DFT results

| compound | space group | system | theory | remark | result |
|---|---|---|---|---|---|
| LiMgCd2ZnAlS6 | P1 | P incorporated on the S sublattice | r2SCAN+rVV10, against HSE06's band edges | - | acceptor transition level relative to the valence band maximum 1.23 eV; depth of the defect's deepest level from the nearer band edge 1.23 eV; peak position of the acceptor luminescence band 1.79 eV; classical carrier capture barrier ΔEb 2.20 eV |
| Cd3GeTe4 | P-43m | H interstitial defect | r2SCAN, against HSE06's band edges | - | acceptor transition level relative to the valence band maximum 0.45 eV; depth of the defect's deepest level from the nearer band edge 0.45 eV; H⁺ interstitial formation energy at the top of the valence band (chemical potential from H2 gas) 1.17 eV |
| calcium lead oxide Ca3PbO | P63/mmc | H interstitial defect | a hydrogen-like model (on r2SCAN's band mass) | a hydrogen-like estimate | acceptor transition level relative to the valence band maximum 0.00 eV; depth of the defect's deepest level from the nearer band edge 0.00 eV |
| CuMg8Zn6AlTe16 | I-42m | Li incorporated on the Mg sublattice | r2SCAN, against HSE06's band edges | - | acceptor transition level relative to the valence band maximum 0.53 eV; depth of the defect's deepest level from the nearer band edge 0.53 eV; peak position of the acceptor luminescence band 1.47 eV; classical carrier capture barrier ΔEb 3.21 eV |